Calculated properties

## Ba$_{2}$AgTaO$_{5}$ (barium silver tantalum oxide) in I4/mmm
r²SCAN results
formation enthalpy: -2.51 eV atom⁻¹

## Lu$_{2}$Cu$_{2}$O$_{7}$ (lutetium copper oxide) in Fd$\bar{3}$m
r2SCAN+U results
shear elastic modulus: 72 GPa
elastic modulus (E): 192 GPa

## Lu$_{2}$ZrO$_{5}$ (lutetium zirconium oxide) in Cmcm
r²SCAN results
calculated lowest direct bandgap: 4.71 eV

## TaMoC in P4/nmm
r²SCAN results
magnetization M: 0.00 μB/atom

## NaCl-type BaS
diffusion Monte Carlo on cohesion (with LDA's fixed nodes, against r2SCAN+rVV10) results
change in cohesive energy on going from DFT to diffusion QMC: -0.28 eV atom⁻¹

## YCuAu$_{2}$ intermetallic in Pmmn, (211) surface
r2SCAN+rVV10 results
specific surface energy: 1.28 J/m2

## ScIrH$_{6}$ (scandium iridium hydride) in R$\bar{3}$m
r²SCAN results
magnetization M: 0.00 μB/atom

## Ni$_{2}$ZnAs$_{2}$ (nickel zinc arsenide) in R$\bar{3}$m
r2SCAN+rVV10 results
ρ$_{calc}$: 7.07 g/cm3
cohesive energy per atom: 3.75 eV atom⁻¹
density of states at the Fermi level: 0.434 per eV per atom